trigonal CW₂ (P3̄1m, no. 162), Zr_{W} by optB86b-vdW on r2SCAN geometries (remark: not checked against measurements) -> heat of solution of zirconium (references: bulk Zr and bulk W) -1.28 eV
cubic RuSi (Pm3̄m, no. 221), Cuᵢ by DFT (r2SCAN) (remark: not checked against measurements) -> E_sol(Cu) vs. bulk Cu 6.43 eV
interstitial Co in amorphous MgAl₂O₄, defect charge +2, E_F at mid-gap, mean over cells (lowest-energy site in each) by PBEsol on r2SCAN geometries (remark: not checked against measurements; a learned potential made the glass) -> E_sol vs. bulk Co 2.55 eV, E_sol vs. isolated Co atom -3.27 eV
cubic Mo₃Si (Pm3̄n, no. 223), Bi_{Si}, Δμ_i ≤ 0 and vacancy E_f ≥ 0 as the only bounds on the rich limits, no limits from other compounds by optB86b-vdW on r2SCAN geometries (remark: not checked against measurements) -> Bi impurity formation energy in the Mo-rich limit, referenced to bulk Bi 2.41 eV, Bi impurity formation energy in the Si-rich limit, referenced to bulk Bi 3.63 eV
interstitial W in amorphous Si₂N₂O, defect charge +3, E_F at mid-gap, mean over cells (lowest-energy site in each) by HSE06 on r2SCAN geometries (remark: not checked against measurements; a learned potential made the glass; the guest binds to a flaw of the glass in some cells) -> E_sol vs. isolated W atom -0.72 eV
hexagonal Pd₂Si (P6̄2m, no. 189), Niᵢ by PBEsol on r2SCAN geometries (remark: not checked against measurements; it pushes an atom of Pd off its site) -> E_sol(Ni) vs. bulk Ni 0.58 eV
hexagonal B₂Nb (P6/mmm, no. 191), Mg_{Nb} by DFT (r2SCAN) (remark: not checked against measurements; the ideal crystal is unstable in this method) -> heat of solution of magnesium (references: bulk Mg and bulk Nb) 0.83 eV
an extra Au atom in amorphous Hf41Si11N48, relaxed from the largest voids, mean over sites by RPBE on r2SCAN geometries (remark: not checked against measurements; a learned potential made the glass) -> E_sol vs. bulk Au 0.08 eV